Computed values

Crystal & System & Functional & Remark & Result \\
\hline
gas-phase reaction Ga(C$_2$H$_5$)F$_2$ + HF → GaF$_3$ + C$_2$H$_6$ & - & ωB97X-D3(BJ) & - & length of the reacting Ga–C bond in the first reactant 1.94 angstrom; Mayer bond order of the reacting Ga-C bond in the first reactant 1.06; q(Ga) (Hirshfeld, reactant 1) 0.67 e; length of the reacting H–F bond in the second reactant 0.93 angstrom; Mayer's bond order for the reacting hydrogen-fluorine bond in the second-listed reactant 0.97 \\
Ir(111) with a quarter monolayer of O adsorbed at fcc hollows in a (2×2) pattern & Al atom (in C3H9AlN; bonded to N, and to O and 2 Ir of the surface) of reacted AlH3(NMe3) (split into C3H11AlN (on Ir and O) and H (on Ir)), at a coverage of 0.98/nm² & r²SCAN+rVV10 & other products may be lower & bond length d(Al-N) 1.99 angstrom; length of the Al-O bond to the substrate 1.71 angstrom; length of the Al-Ir bond to the substrate 2.47 angstrom; height relative to the topmost heavy atom of the surface before adsorption 0.8 angstrom \\